Calculated properties

compound, symmetry, system, method, remark, axial hyperfine parameter b of ⁹¹Zr (defined by A∥ = a + 2b) [MHz]
ZrHfO4, "Pc, No. 7", "aluminum–tantalum defect pair (Al_{Hf}–Ta_{Hf}), polar orthorhombic phase, Hf and Zr in alternate (001) planes, charge -1, spin 1/2, about C1 symmetry, nucleus: Zr with 7 O at 2.02 to 2.31 Å, 3.43 Å from the atom with the most spin", DD-PBE0 on HSE06 geometries, hardly checked against measurements for such a metal; the isotropic part lacks core polarization, -0.52
m-ZrO2, -, "niobium–silicon defect pair (Nb_{Zr}–Si_{Zr}), charge -1, spin 1, about C1 symmetry, nucleus: Zr with 7 O at 2.07 to 2.26 Å, 3.45 Å from the atom with the most spin", PBEsol on HSE06 geometries, hardly checked against measurements for such a metal; the isotropic part lacks core polarization, -0.25